[r2SCAN+SOC] LaHf2Hg3In6 (C2/m): DOS within ~0.4 eV of EF = 0.390 states/eV per atom
[r2SCAN] Y6C2NO3 (C2/m): DOS within ~0.4 eV of EF = 0.135 states/eV per atom
[PBEsol] Zn2HgTe3 (I212121): DOS within ~0.4 eV of EF = 0.057 states/eV per atom, formation energy referenced to the P6422 phases of ZnTe and HgTe = 9.496 meV atom⁻¹
[SOGGA] Mg3Mo2WRh6 (Cmmm): DOS within ~0.4 eV of EF = 0.612 states/eV per atom, formation energy referenced to the P4/mmm phases of MgWRh2 and MgMoRh2 = -2.415 meV atom⁻¹
[LDA] dizirconium carbide (Zr2C) (Fd-3m), lattice fixed to that of Ti2C: DOS within ~0.4 eV of EF = 0.623 states/eV per atom
[LAK] L10 MnPd (P4/mmm), -0.5% biaxial strain in the (001) plane: DOS within ~0.4 eV of EF = 0.309 states/eV per atom, largest on-site spin moment = 4.130 μB [observed: unstrained MnPd (CuAuI type, P4/mmm): ordered moment = 4.4 μB (for Mn, 298 K, neutron diffraction)]
[r2SCAN] Nb2WMo (P4/mmm): DOS within ~0.4 eV of EF = 0.684 states/eV per atom, maximum phonon frequency at Γ (simulation cell) = 267.3 cm^-1
[r2SCAN+D4] Cd2C (Fm-3m): DOS within ~0.4 eV of EF = 0.109 states/eV per atom
[LDA] Fe2Co (C2/m): DOS within ~0.4 eV of EF = 0.918 states/eV per atom, electron spin polarization in an energy window around EF = -25.73 %, largest on-site spin moment = 2.477 μB
[HSE06] FeNiAs (P-62m) (remark: not the ground state): DOS within ~0.4 eV of EF = 0.204 states/eV per atom, electron spin polarization in an energy window around EF = 26.34 %, largest on-site spin moment = 3.378 μB
[HSE06] L12 PtAu3 (Pm-3m): DOS within ~0.4 eV of EF = 0.314 states/eV per atom, maximum phonon frequency at Γ (simulation cell) = 160.4 cm^-1
[PBEsol] TaSi2C3 (P63mc): DOS within ~0.4 eV of EF = 0.286 states/eV per atom, Hill-averaged shear modulus GH = 107.9 GPa, Young's modulus (Voigt–Reuss–Hill average) = 277.1 GPa, C11 = 411.4 GPa, C12 = 118.4 GPa, C13 = 100.0 GPa
[AM05] Nb4VCrC2N4 (Cm), (100) in-plane biaxial strain of -3%: DOS within ~0.4 eV of EF = 0.368 states/eV per atom
[PBEsol] Cu2SiTe2S (Cm): DOS within ~0.4 eV of EF = 0.268 states/eV per atom, maximum phonon frequency at Γ (simulation cell) = 346.6 cm^-1, formation energy referenced to the Imm2 phases of Cu2SiS3 and Cu2SiTe3 = 55.29 meV atom⁻¹
[PBEsol] ordered Hf1.25Zr0.75S (Cm): DOS within ~0.4 eV of EF = 0.418 states/eV per atom, Hill-averaged shear modulus GH = 54.05 GPa, Young's modulus (Voigt–Reuss–Hill average) = 143.5 GPa, maximum phonon frequency at Γ (simulation cell) = 383.4 cm^-1, formation energy referenced to the P-3m1 phases of Zr2S and Hf2S = 1.076 meV atom⁻¹, Poisson's ratio (Voigt–Reuss–Hill average) = 0.328
[HSE06] CaCdGe (P4/nmm): DOS within ~0.4 eV of EF = 0.145 states/eV per atom
[vdW-DF3-opt2] Ag6CuNiIn4 (Cm) (remark: doubtful): DOS within ~0.4 eV of EF = 0.345 states/eV per atom
[optB88-vdW] Cu4Ni2Sn3Sb3 (R32), (11-20) in-plane biaxial strain of +1%: DOS within ~0.4 eV of EF = 0.414 states/eV per atom
[r2SCAN+D3(BJ)-ATM] Mg2ScWS3O3 (P1): DOS within ~0.4 eV of EF = 0.239 states/eV per atom, formation energy referenced to the R3 phases of Mg2ScWO6 and Mg2ScWS6 = 86.42 meV atom⁻¹
[PBEsol] Zn2Ga2Sn2Sb5As (C2): DOS within ~0.4 eV of EF = 0.125 states/eV per atom
[HSE06] WBiO4 (Pnc2): DOS within ~0.4 eV of EF = 0.214 states/eV per atom
[PBEsol] WInO4 (P21/c), -3.6% uniaxial strain along [100], other dimensions held: DOS within ~0.4 eV of EF = 0.391 states/eV per atom, E(ε) − E(0) = 11.87 meV atom⁻¹, σ_uniaxial (tensile > 0) = -9.043 GPa
[LDA] FeTaSe3 (P21/m) (remark: not the ground state): DOS within ~0.4 eV of EF = 0.652 states/eV per atom, electron spin polarization in an energy window around EF = -29.88 %, largest on-site spin moment = 2.329 μB
[LDA] B19 NbPt: DOS within ~0.4 eV of EF = 0.827 states/eV per atom
[r2SCAN+D3(BJ)] MgY2ScN (P4/mmm): DOS within ~0.4 eV of EF = 0.605 states/eV per atom
[PBEsol] MgPd2Al (P4/mmm): DOS within ~0.4 eV of EF = 0.365 states/eV per atom, maximum phonon frequency at Γ (simulation cell) = 311.6 cm^-1
[PBEsol] LaSi5 (Immm): DOS within ~0.4 eV of EF = 0.462 states/eV per atom, Hill-averaged shear modulus GH = 48.55 GPa, Young's modulus (Voigt–Reuss–Hill average) = 123.5 GPa, maximum phonon frequency at Γ (simulation cell) = 388.8 cm^-1, Poisson's ratio (Voigt–Reuss–Hill average) = 0.271, aggregate compressional wave velocity VP = 6.003 km s⁻¹
[HSEsol] ordered Ca5Mg0.5Cd0.5 (I4/mmm): DOS within ~0.4 eV of EF = 0.769 states/eV per atom, maximum phonon frequency at Γ (simulation cell) = 204.8 cm^-1
[HSE06] Co6ZnGaGe4 (P6/mmm) (remark: doubtful: the cells may be in different spin or electronic states, so their differences needn't come from the stated change): DOS within ~0.4 eV of EF = 0.282 states/eV per atom, largest on-site spin moment = 1.383 μB
[optB86b-vdW+SOC] Pt4Pd6LiCu (I4/mmm): DOS within ~0.4 eV of EF = 1.206 states/eV per atom
[r2SCAN] Co2NiSi3P6 (C2), +2.4% biaxial strain in the (010) plane, other dimensions held: DOS within ~0.4 eV of EF = 0.493 states/eV per atom, E(ε) − E(0) = 15.65 meV atom⁻¹, mean in-plane normal stress in the tension-positive convention = 5.992 GPa
[r2SCAN] Co6In2CN (Fm-3m): DOS within ~0.4 eV of EF = 0.431 states/eV per atom, electron spin polarization in an energy window around EF = -32.37 %, maximum phonon frequency at Γ (simulation cell) = 628.5 cm^-1, largest on-site spin moment = 1.194 μB